DFT results

| crystal | space group | system | theory | remark | result |
|---|---|---|---|---|---|
| MgScNO | P4/mmm | -1.2% uniaxial strain along [001] | PET-MAD-S 1.6 (machine-learned potential) | - | volume per atom 10.4 Å^3/atom |
| Zr2Hf3Sc | P-62m, #189 | - | DFT (PBEsol) | - | C33 181.6 GPa; C44 48.17 GPa; direction-averaged ωp 3.215 eV; unscreened plasma energy in the basal plane 3.389 eV; bare c-axis plasma frequency ωp,c 2.837 eV; ⟨ρλ⟩ (orientational average) 19.20 10⁻¹⁶ Ω m² |
| IrLiSe2 | P-3m1, #164 | - | MACE-MPA-0 (machine-learned potential) | - | bulk modulus B0 45 GPa |
| Fe6La3Si2Ge | C2/m, #12 | - | r2SCAN meta-GGA | - | ΔHf -0.22 eV atom⁻¹ |
| Mg3BAsO3 | P6_3/mmc, #194 | - | SOGGA | doubtful | mean clamped-ion dielectric constant 8.165; isotropically averaged refractive index n(λ → ∞) 2.857 |
| ordered Al2As0.5Sb0.5Bi | P2/m, #10 | - | DFT-LDA | - | computed bandgap energy 0.00 eV |
| Ti2PbO5 | Pmmn, #59 | at 6 GPa | DFT (PBEsol) | without LO-TO splitting | highest-frequency Γ mode without LO–TO splitting 762 cm-1 |
| ordered Sn0.4Ge0.6 | Imma, #74 | - | PET-OMAD-S (machine-learned potential) | - | volume per atom 27.4 Å^3/atom |
| Ga2Nb6C | P4/mmm, #123 | - | r2SCAN meta-GGA | - | electronic DOS in a window of about ±0.2 eV centered on the Fermi energy 0.577 states/eV per atom |
| BaAs2B2O7 | R32, #155 | - | r²SCAN+D3(BJ)-ATM | - | computed smallest valence-to-conduction band gap at the same k-point 4.693 eV |
| In3Nb2HfTi6 | Cmmm, #65 | +2.4% biaxial strain in the (001) plane | r2SCAN meta-GGA | - | lowest zone-center optical phonon frequency (negative if imaginary) 29.05 cm-1 |
| PtCoGe | F-43m, #216 | - | HSE06 hybrid DFT | doubtful: a missing or small moment may come from starting with too little spin, or none | lowest zone-center optical phonon frequency (negative if imaginary) 217.8 cm-1 |
| ordered Mg0.5Cd0.25Zn0.25Se0.25S0.75 | Pm, #6 | - | r2SCAN meta-GGA | - | reciprocal of the direction-averaged inverse hole effective mass 0.538 m₀; highest phonon frequency at q = 0 for the cell used in the calculation 361.9 cm-1; energy of mixing ΔE_mix (reference states: Mg2CdZnSe4 and Mg2CdZnS4, both in space group Amm2) 7.176 meV per atom |
| PbMg6O8 | Fm-3m, #225 | - | HSE06 hybrid DFT | - | computed smallest valence-to-conduction band gap at the same k-point 3.827 eV |
| InAgZr2 | Pmmm, #47 | - | DFT-LDA | - | ΔHf -0.26 eV atom⁻¹ |
| NiMgP | I4/mmm, #139 | - | r²SCAN+rVV10 | - | ΔHf -0.62 eV atom⁻¹ |
| Ga2InBAs4 | Pmm2, #25 | - | TASK | doubtful | average electron effective mass 0.10 m₀ |
| KAgAsCl6 | C2 | - | DFT-LDA | doubtful: the average over energy may be far from the value at the Fermi level itself, and can even change the other way | electronic DOS in a window of about ±0.2 eV centered on the Fermi energy 0.576 states/eV per atom |
| SnInSrH | P3m1, #156 | - | r2SCAN meta-GGA | - | highest phonon frequency at q = 0 for the cell used in the calculation 1141 cm-1 |
| BiHfZn | P4/nmm, #129 | - | DFT (PBEsol) | - | lowest zone-center optical phonon frequency (negative if imaginary) 66.44 cm-1 |
| BiBa2Li2As | P-6m2, #187 | - | r2SCAN meta-GGA | - | reciprocal of the direction-averaged inverse hole effective mass 0.271 m₀ |
| WNbSi2C4 | P3m1, #156 | - | DFT (PBEsol) | - | bulk modulus B0 222 GPa |
| ZnRu2W | Fm-3m, #225 | at 5 GPa | DFT (PBEsol) | without LO-TO splitting | highest-frequency Γ mode without LO–TO splitting 254 cm-1 |
| Al2IrRu3Ta2 | P4mm, #99 | - | vdW-DF-cx | - | electronic DOS in a window of about ±0.2 eV centered on the Fermi energy 0.511 states/eV per atom |